Compound & System & Functional & Remark & Result \\
\hline
P63mc GaN containing 1.2×10²¹ cm⁻³ of Pb_Ga substitutional defects (2.78% of Ga sites) & periodic array of neutral dopants, at the undoped r2SCAN lattice, site symmetry 3m & DFT-r2SCAN & not checked against measurements & mean nearest-neighbor distance of Pb 2.223 Å; shortest nearest-neighbor distance of Pb 2.212 Å; longest nearest-neighbor distance of Pb 2.257 Å; displacement of Pb from the lattice site 0.04 Å; magnetic moment per dopant 0.93 μB; mean nearest-neighbor distance of the replaced atom in the undoped host 1.948 Å \\
InAs (F-43m) with Pb on 6.25% of the In sites (1.1×10²¹ cm⁻³) & periodic array of neutral dopants, at the undoped r2SCAN+rVV10 lattice, site symmetry -43m & DFT-r2SCAN & not checked against measurements & mean nearest-neighbor distance of Pb 2.768 Å; displacement of Pb from the lattice site 0.00 Å; mean nearest-neighbor distance of the replaced atom in the undoped host 2.634 Å \\